We ran PBEsol+SOC on VCu (P4/mmm) and found that its N(E) within ~0.2 eV of EF is 1.148 states/eV per atom.

We ran DSH on SbSeI (antimony selenoiodide) (P6_3mc) and found that its calculated direct band gap is 1.835 eV.

We ran PET-OMat-S (machine-learned potential) on Co2NiCu2 (C2/m) and found that its lowest optical phonon frequency at Γ (imaginary shown as negative) is 140.4 cm⁻¹.

When Ba4Mg3Al (P4/mmm) is calculated with PET-OMAD-S (machine-learned potential) (remark: without LO-TO splitting), the highest phonon wavenumber at q = 0 (without LO–TO splitting) is 162 cm⁻¹.

We ran HSE06 on FeBr3 (iron(III) bromide) (R-3) (remark: not the ground state) and found that its calculated energy band gap is 2.19 eV.

When Ni2CoCuSn4 (P-3m1) is calculated with PBEsol, the lowest optical phonon frequency at Γ (imaginary shown as negative) is 85.94 cm⁻¹.

When Na2MgGeS4 (I-42m) is calculated with PBEsol, the K0 is 35 GPa.

When WRh3 (Pm-3m) is calculated with WC (remark: doubtful: it includes the strain energy of another functional's geometry), the E_form is -0.25 eV/atom.